Computed values

CaZrSiO$_5$ in C2/c by r²SCAN => VB1–VB2 splitting 0.03 eV
VCoGe in Pnma by r²SCAN => shear modulus G 97.4 GPa, Young's modulus 244 GPa, Poisson's ratio ν 0.25, calculated density 7.79 g/cm³, B 162 GPa, universal anisotropy index (5G_V/G$_R$ + K$_V$/K$_R$ − 6) 0.18
La$_3$Mg$_3$Pd$_2$Pt in P-62m by r²SCAN => reflectance dip wavelength 390 nm, reflectivity at the dip 40 %
Ca2ZrF8 in I-42m by r²SCAN => electron effective mass for density of states calculations 7.8 m_0, conduction-band effective DOS at 300 K 5.5e+20 per cm³, energy separation between the two lowest conduction bands 0.74 eV, effective mass of a hole (m*$_h$) 16 m_0, m$_{dh}$* 14 m_0, effective density of states at the valence band edge at 300 K 1.3e+21 per cm³
La$_2$Pt$_4$Sn$_3$Ge in P-4m2 by r²SCAN => Ge 4p partial density of states at the Fermi level per eV per Ge atom 0.26
BaPtGe$_2$ in Cmcm by r²SCAN => elastic constant C$_{44}$ 38.8 GPa, elastic constant C$_{55}$ 32.6 GPa, elastic constant C$_{66}$ 44.2 GPa
BaSrTi$_2$N$_4$ in P4mm by r²SCAN => formation enthalpy -1.55 eV atom⁻¹
ZrTi$_4$Mn in C2/m by r²SCAN => cell volume per atom 16.8 Å^3/atom
Zr4CS in C2/m by r²SCAN => unscreened plasma energy of the conduction electrons 2.69 eV, minimum unscreened plasma energy over polarizations 2.48 eV, energy of the lowest plasmon mode 18.01 eV, solar absorptance of an opaque sample 48 %, visible light transmission (VLT) through a 10 nm film 28 %, spectral extent of optical hyperbolicity 0.00 eV
HfRh$_6$Ga in P4/mmm by r²SCAN => shear modulus G 98.1 GPa, Young's modulus 259 GPa, Poisson's ratio ν 0.32, calculated density 12.4 g/cm³, B 239 GPa, universal anisotropy index (5G_V/G$_R$ + K$_V$/K$_R$ − 6) 1.2
GaMo4S8 in F-43m by r²SCAN => electron effective mass for density of states calculations 3.6 m_0, conduction-band effective DOS at 300 K 1.7e+20 per cm³, energy distance to the next-lowest conduction band with the same spin orientation 1.18 eV, absolute energy difference between the majority- and minority-spin conduction band edges 1.03 eV, effective mass of a hole (m*$_h$) 5.1 m_0, m$_{dh}$* 5.7 m_0
Y$_7$OsBr$_{12}$ in R-3 by r²SCAN => Curie point temperature 30 K, magnetic ordering temperature in the mean-field approximation 47 K, asymptotic Curie temperature 39 K, bandwidth of the spin-wave dispersion 306 meV